Sc3AlO [Cmmm] | r2SCAN | volume per atom: 17.0 A^3/atom
LaNa2Te4Y [P2/m] | r2SCAN+rVV10 | volume per atom: 32.7 A^3/atom
Cu2F9Rb3Tl [P-3m1] | r2SCAN | volume per atom: 15.4 A^3/atom
MnSbSn [Fmmm] | r2SCAN | volume per atom: 21.6 A^3/atom